At the r²SCAN+rVV10 level, RhMnSe4 (C2/m) (remark: doubtful: it includes the strain energy of another functional's geometry) shows a formation energy of -0.55 eV per atom.